- trigonal TiSSe (space group P3m1): WC density of states N(E) averaged over approximately EF ± 0.2 eV 0.263 states/eV per atom, average electron speed at the Fermi level 3.701 10⁵ m/s
- monoclinic Ta₃NbC₄ (space group C2/m): r2SCAN meta-GGA density of states N(E) averaged over approximately EF ± 0.2 eV 0.326 states/eV per atom
- Ge2SbGaTe5 (space group P3m1), +3% biaxial strain in the (0001) plane: DFT-LDA (remark: doubtful) density of states N(E) averaged over approximately EF ± 0.2 eV 0.223 states/eV per atom
- CrFeB8 (space group P2/m), +2.4% biaxial strain in the (001) plane: DFT (PBE) (remark: doubtful: the average over energy may be far from the value at the Fermi level itself, and can even change the other way) density of states N(E) averaged over approximately EF ± 0.2 eV 0.179 states/eV per atom
- rhombohedral ZrTaC (space group R3m): DFT (PBEsol) density of states N(E) averaged over approximately EF ± 0.2 eV 0.622 states/eV per atom, average electron speed at the Fermi level 4.077 10⁵ m/s
- hexagonal Ti₂NBr (space group P6̄m2), biaxially strained by +2% in the (0001) plane, cell otherwise fixed: DFT (PBEsol) density of states N(E) averaged over approximately EF ± 0.2 eV 0.629 states/eV per atom, average electron speed at the Fermi level 2.923 10⁵ m/s, ΔE vs. the undeformed cell 12.26 meV/atom, average in-plane stress (σxx + σyy)/2 (tensile > 0) 7.096 GPa
- Ga2NAs (space group R3m): DFT (PBEsol) density of states N(E) averaged over approximately EF ± 0.2 eV 0.130 states/eV per atom, relative energy E_rel (reference: Pmn21 structure) 145.3 meV/atom
- LaNi2P2 (space group I4/mmm), -1% uniaxial strain along [110]: DFT (PBE) density of states N(E) averaged over approximately EF ± 0.2 eV 0.391 states/eV per atom, ΔE vs. the undeformed cell 0.815 meV/atom, uniaxial normal stress (compression negative) -1.685 GPa
- orthorhombic Ti₃Nb₂C₂N₃ (space group Imm2), biaxially strained by -2.25% in the (001) plane, cell otherwise fixed: DFT (PBEsol) density of states N(E) averaged over approximately EF ± 0.2 eV 0.369 states/eV per atom, ΔE vs. the undeformed cell 24.82 meV/atom, average in-plane stress (σxx + σyy)/2 (tensile > 0) -18.27 GPa
- orthorhombic TiMoRhCo (space group Pmmm), under 7.5 GPa: r2SCAN meta-GGA density of states N(E) averaged over approximately EF ± 0.2 eV 1.052 states/eV per atom, average electron speed at the Fermi level 3.966 10⁵ m/s
- monoclinic OsFe₃B₄ (space group Pm), biaxially strained by +2% in the (001) plane, cell otherwise fixed: DFT (PBE) density of states N(E) averaged over approximately EF ± 0.2 eV 0.760 states/eV per atom, spin polarization near EF -53.16 %, largest on-site spin moment 1.857 Bohr magnetons, average in-plane stress (σxx + σyy)/2 (tensile > 0) 11.45 GPa
- monoclinic PdNi₃Ge₄ (space group Pm), (010) biaxial strain, ε = -2.4%: DFT (PBE) density of states N(E) averaged over approximately EF ± 0.2 eV 0.287 states/eV per atom
- PdNb₂S₃Se₃, sheet, in-plane εxx = εyy = +2.4%: DFT (PBEsol) density of states N(E) averaged over approximately EF ± 0.2 eV 0.160 states/eV per atom, ΔE vs. the undeformed cell 10.72 meV/atom, average in-plane stress σ2D (+ tensile, − compressive) 2.268 N/m
- TaOS (space group Pmn21), at 3 GPa: LAK density of states N(E) averaged over approximately EF ± 0.2 eV 0.452 states/eV per atom
- monoclinic Cr₄HfVC₄ (space group C2/m): DFT (PBE) density of states N(E) averaged over approximately EF ± 0.2 eV 0.835 states/eV per atom, spin polarization near EF 2.69 %, largest on-site spin moment 0.806 Bohr magnetons
- iron diiodide, sheet, in-plane εxx = εyy = -1.2%: PW91 density of states N(E) averaged over approximately EF ± 0.2 eV 1.030 states/eV per atom, spin polarization near EF -99.47 %, largest on-site spin moment 3.299 Bohr magnetons, ΔE vs. the undeformed cell 2.139 meV/atom, average in-plane stress σ2D (+ tensile, − compressive) -0.542 N/m
- BaCuP (space group P63/mmc): DFT (PBE) density of states N(E) averaged over approximately EF ± 0.2 eV 0.142 states/eV per atom
- trigonal GaB₂N₂Sb (space group P3m1): DFT (PBEsol) density of states N(E) averaged over approximately EF ± 0.2 eV 0.162 states/eV per atom
- B2 AlPd, under uniaxial strain of +0.8% in the [110] direction: DFT (PBEsol) density of states N(E) averaged over approximately EF ± 0.2 eV 0.316 states/eV per atom, ΔE vs. the undeformed cell 0.340 meV/atom, uniaxial normal stress (compression negative) 1.109 GPa
- rocksalt niobium(IV) carbide: SCAN density of states N(E) averaged over approximately EF ± 0.2 eV 0.349 states/eV per atom, average electron speed at the Fermi level 8.497 10⁵ m/s
- trigonal ZrPtSe₄ (space group P3̄m1), biaxially strained by +1.6% in the (0001) plane, cell otherwise fixed: vdW-DF-cx density of states N(E) averaged over approximately EF ± 0.2 eV 0.137 states/eV per atom
- rhombohedral Hf₃Mo₃Sn₂ (space group R32), (112̄0) biaxial strain, ε = -1.2%: MS2 density of states N(E) averaged over approximately EF ± 0.2 eV 0.909 states/eV per atom
- Au3Pb (space group Pmmn): LAK density of states N(E) averaged over approximately EF ± 0.2 eV 0.276 states/eV per atom
- hexagonal niobium monophosphide (space group P6₃/mmc): DFT (PBEsol) density of states N(E) averaged over approximately EF ± 0.2 eV 0.496 states/eV per atom, average electron speed at the Fermi level 4.327 10⁵ m/s, polycrystalline shear modulus in the Voigt-Reuss-Hill approximation 41.53 GPa, VRH Young's modulus 113.9 GPa, relative energy E_rel (reference: I41md structure) 520.1 meV/atom, Poisson's ratio (Voigt–Reuss–Hill average) 0.371